Simulation summary

harmonic transition-state theory on RPBE//rev-vdW-DF2 predicts that the reaction O2* → 2 O* on Ir(211) precovered with 1.6 (MeCp) per nm² (1.82 nm² cell) (remark: no saddle was found on the path) has a log10 of the reverse rate coefficient in s⁻¹ per surface site at 300 °C, for unit coverages of the reacting species of -8.8. r2SCAN meta-GGA predicts that a Ga atom (neighbours O at 1.87, 1.92, 1.96 and 2.01 Å; nearest metal Zn at 2.76 Å; 2.02 Å from the defect) with the most spin in its sphere at an O vacancy with one H 2.6 Å away (charge 0; as H on metal; the missing O was bonded to 1 Ga and 3 Zn; the metals nearest to the vacant site are Ga at 2.0 Å, Zn at 2.3 Å, Zn at 2.6 Å, Zn at 2.8 Å and Zn at 3.3 Å) in amorphous InGaZnO4 of low density (5.53 g/cm³) (remark: not checked against measurements; a learned potential made the glass; the structure isn't a minimum in HSE06; it may ionize in a larger cell; this method's Ga and In couplings were 30 to 70% too small in two measured radicals; the isotropic part lacks core polarization; this form is never the stable one in HSE06) has an isotropic hyperfine parameter for ⁶⁹Ga of 1396 MHz, a smallest-magnitude principal value of the ⁶⁹Ga hyperfine tensor of 1357 MHz, an intermediate-magnitude principal component of the gallium-69 hyperfine interaction of 1359 MHz and a ⁶⁹Ga hyperfine principal value (largest in magnitude) of 1471 MHz.